Crystal, Space group, Theory, Mean interband ε2 from 800 to 2500 nm
ordered W0.5Mo0.5Rh, Pmm2, r2SCAN meta-GGA, 33
Ti5MnAl2, I4/mmm, r2SCAN meta-GGA, 35
ScIr6Ga5, Immm, r2SCAN meta-GGA, 28
HfGeSi, Cmcm, r2SCAN meta-GGA, 26
LaRh3BAs, Cmcm, r2SCAN meta-GGA, 25
ScRuSn4, I4/mcm, r2SCAN meta-GGA, 35
LaOs2Si2, I4/mmm, r2SCAN meta-GGA, 22
Ir2HfAl, I4/mmm, r2SCAN meta-GGA, 5.9
Zr4AlSnN2, P-6m2, r2SCAN meta-GGA, 31
Zr5Ru, C2/m, r2SCAN meta-GGA, 42
CaCu4Sb2, R-3m, r2SCAN meta-GGA, 8.1
Ca2Cu2Si3, Cmcm, r2SCAN meta-GGA, 15